DFT results

Calculations on the gas-phase dissociative ionization e⁻ + SnMe3Br → SnMe2Br⁺ + CH3 + 2 e⁻ with PBE0-D3(BJ)//ωB97X-D3(BJ) (remark: not checked against measurements) yield a 0 K thermochemical threshold energy of 9.72 eV.
Calculations on electron-impact cracking of BF(NH2) gas to B(NH2)⁺ + F + 2e⁻ with PBE0-D3(BJ)//ωB97X-D3(BJ) (remark: not checked against measurements) yield a 0 K thermochemical threshold energy of 14.54 eV.
Calculations on the gas-phase dissociative ionization e⁻ + CH2=C=O → CO + CH2⁺ + 2 e⁻ (parent molecule: ketene) with r2SCAN-D4//ωB97X-D3(BJ) yield a 0 K thermochemical threshold energy of 14.10 eV.
Calculations on the fragmentation of an isolated SiCl(OH) molecule into SiCl⁻ and OH upon electron attachment with B2GP-PLYP-D3(BJ)//ωB97X-D3(BJ) (remark: not checked against measurements) yield a 0 K thermochemical threshold energy of 4.10 eV.
With ωB97M-V//ωB97X-D3(BJ), we obtain for the gas-phase dissociative ionization e⁻ + GaMe3(OMe2) → GaMe2(OMe2)⁺ + CH3 + 2 e⁻ (remark: not checked against measurements) a 0 K thermochemical threshold energy of 8.18 eV.
With ωB97M-V//ωB97X-D3(BJ), we obtain for the gas-phase dissociative electron attachment e⁻ + BCl(OEt) → B(OEt)⁻ (as loosely held pieces) + Cl (remark: not checked against measurements) a 0 K thermochemical threshold energy of 2.25 eV.
With CCSD(T)//ωB97X-D3(BJ), we obtain for the gas-phase ion-pair formation e⁻ + Hacac → CH3CCHC(O)CH3⁺ + OH⁻ + e⁻ (parent molecule: acetylacetone (enol)) (remark: not checked against measurements) a 0 K thermochemical threshold energy of 10.83 eV.
Calculations on the gas-phase dissociative ionization e⁻ + (SiMeCl2)2 → CH3SiCl2SiCl2 + CH3⁺ + 2 e⁻ (parent molecule: 1,1,2,2-tetrachloro-1,2-dimethyldisilane) with r2SCAN-D4//ωB97X-D3(BJ) (remark: not checked against measurements) yield a 0 K thermochemical threshold energy of 13.66 eV.
Calculations on the gas-phase dissociative ionization e⁻ + Au(CNMe) → Au⁺ + CNMe + 2 e⁻ (CNMe: methyl isocyanide) with CCSD(T)//ωB97X-D3(BJ) (remark: not checked against measurements) yield a 0 K thermochemical threshold energy of 10.13 eV.
With r2SCAN-D4//ωB97X-D3(BJ), we obtain for the gas-phase dissociative ionization e⁻ + Si(OH)3(OEt) → Si(OH)2(OEt)⁺ + OH + 2 e⁻ (remark: not checked against measurements) a 0 K thermochemical threshold energy of 12.10 eV.
Calculations on the gas-phase ion-pair formation e⁻ + IrCp(chd) → IrCp⁻ + chd⁺ + e⁻ (chd: 1,3-cyclohexadiene) with PBE0-D3(BJ)//ωB97X-D3(BJ) (remark: not checked against measurements) yield a 0 K thermochemical threshold energy of 11.60 eV.
With ωB97M-V//ωB97X-D3(BJ), we obtain for the gas-phase dissociative electron attachment e⁻ + Ta(iPr)Cl4 → TaCl4 + iPr⁻ (remark: not checked against measurements) a 0 K thermochemical threshold energy of 2.31 eV.
Calculations on the gas-phase ion-pair formation e⁻ + RuMe(CO)2 → Ru(CO)2⁺ + CH3⁻ + e⁻ with ωB97M-V//ωB97X-D3(BJ) (remark: not checked against measurements) yield a 0 K thermochemical threshold energy of 9.46 eV.
Calculations on electron-impact cracking of GeHF3 gas to GeHF2⁺ + F + 2e⁻ with ωB97M-V//ωB97X-D3(BJ) (remark: not checked against measurements) yield a 0 K thermochemical threshold energy of 14.37 eV.
Calculations on the gas-phase dissociative ionization e⁻ + HfCl4(NH3) → HfCl3(NH3) + Cl⁺ + 2 e⁻ with CCSD(T)//ωB97X-D3(BJ) (remark: not checked against measurements) yield a 0 K thermochemical threshold energy of 18.08 eV.
With B2GP-PLYP-D3(BJ)//ωB97X-D3(BJ), we obtain for the dissociative attachment process e + IO2 → O⁻ + IO in the gas phase (remark: not checked against measurements) a 0 K thermochemical threshold energy of 1.19 eV.
Calculations on the dissociative attachment process e + TiF2Cl → Cl⁻ + TiF2 in the gas phase with r2SCAN-D4//ωB97X-D3(BJ) (remark: not checked against measurements) yield a 0 K thermochemical threshold energy of 1.35 eV.
Calculations on the gas-phase dissociative ionization e⁻ + Hacnac → acnac⁺ (rearranged) + H + 2 e⁻ (parent molecule: 4-methylamino-3-penten-2-one, acnac: the neutral radical of the 4-methylamino-3-penten-2-onato ligand) with B2GP-PLYP-D3(BJ)//ωB97X-D3(BJ) (remark: this method's mean absolute error is over its lab check's limit) yield a 0 K thermochemical threshold energy of 10.08 eV.
Calculations on the gas-phase dissociative ionization e⁻ + Al(NMe3) → Al⁺ + NMe3 + 2 e⁻ with PBE0-D3(BJ)//ωB97X-D3(BJ) (remark: not checked against measurements) yield a 0 K thermochemical threshold energy of 6.80 eV.
With PBE0-D3(BJ)//ωB97X-D3(BJ), we obtain for the gas-phase dissociative ionization e⁻ + Ta(NtBu)F2 → TaF2 + NtBu⁺ (rearranged) + 2 e⁻ (remark: not checked against measurements; a ground state's spin is unsure) a 0 K thermochemical threshold energy of 11.74 eV.
With ωB97M-V//ωB97X-D3(BJ), we obtain for the dissociative attachment process e + RhCl2 → Cl⁻ + RhCl in the gas phase (remark: not checked against measurements) a 0 K thermochemical threshold energy of -0.52 eV.
Calculations on the gas-phase dissociative electron attachment e⁻ + AlMe2(tBu) → AlMe(tBu) + CH3⁻ with r2SCAN-D4//ωB97X-D3(BJ) (remark: not checked against measurements) yield a 0 K thermochemical threshold energy of 3.36 eV.
With CCSD(T)//ωB97X-D3(BJ), we obtain for the SiH3⁺ + Ti(SiH3)3 + 2e⁻ fragmentation channel of gas-phase Ti(SiH3)4 under electron impact (remark: not checked against measurements) a 0 K thermochemical threshold energy of 9.97 eV.
Calculations on the gas-phase dissociative ionization e⁻ + SiMe2(NCO) → SiMe2⁺ + NCO + 2 e⁻ with CCSD(T)//ωB97X-D3(BJ) (remark: not checked against measurements) yield a 0 K thermochemical threshold energy of 11.90 eV.